Simulation summary

K2NbRuO6 [Fm-3m] by PBEsol → density of states within about 0.2 eV of the Fermi level 0.516 states/eV per atom, shear modulus (Hill average) 117.8 GPa, Young's modulus (Hill average) 293.5 GPa, elastic constant C11 414.6 GPa, elastic constant C12 81.28 GPa, elastic constant C44 93.12 GPa
Ba₂GaSb₂ [Cmc2₁] by r²SCAN → density of states within about 0.2 eV of the Fermi level 0.307 states/eV per atom
NiPrRhSbSn [P4/nmm] by WC → density of states within about 0.2 eV of the Fermi level 3.494 states/eV per atom, spin polarisation near the Fermi level 82.88 %, largest spin moment on one atom 2.045 μB
CTe₂ [Cmce], at 4 GPa by HISS → density of states within about 0.2 eV of the Fermi level 0.092 states/eV per atom